Simulation summary

Calculations on MgNiAl (Imma) with r2SCAN yield a 44 component of the elastic stiffness tensor in Voigt notation of 78.0 GPa, a 55 component of the elastic stiffness tensor in Voigt notation of 75.8 GPa and a 66 component of the elastic stiffness tensor in Voigt notation of 59.0 GPa.
With r2SCAN+rVV10, we obtain for monoclinic Rb2CdP2Se6 (P21/c) a 44 component of the elastic stiffness tensor in Voigt notation of 10.6 GPa, a 55 component of the elastic stiffness tensor in Voigt notation of 7.8 GPa, a 66 component of the elastic stiffness tensor in Voigt notation of 8.4 GPa, a 15 component of the elastic stiffness tensor in Voigt notation of -6.3 GPa, a 25 component of the elastic stiffness tensor in Voigt notation of 0.7 GPa and a 35 component of the elastic stiffness tensor in Voigt notation of 4.0 GPa.
With r2SCAN+U, we obtain for monoclinic LaCoAsO6 (C2) a 11 component of the elastic stiffness tensor in Voigt notation of 302 GPa, a 12 component of the elastic stiffness tensor in Voigt notation of 131 GPa, a 13 component of the elastic stiffness tensor in Voigt notation of 105 GPa, a 22 component of the elastic stiffness tensor in Voigt notation of 296 GPa, a 23 component of the elastic stiffness tensor in Voigt notation of 101 GPa and a 33 component of the elastic stiffness tensor in Voigt notation of 229 GPa.
Calculations on hexagonal K2ThF6 (P-62m) with r2SCAN yield a 11 component of the elastic stiffness tensor in Voigt notation of 73.6 GPa, a 12 component of the elastic stiffness tensor in Voigt notation of 37.7 GPa, a 13 component of the elastic stiffness tensor in Voigt notation of 24.8 GPa, a 33 component of the elastic stiffness tensor in Voigt notation of 136 GPa and a 44 component of the elastic stiffness tensor in Voigt notation of 17.6 GPa.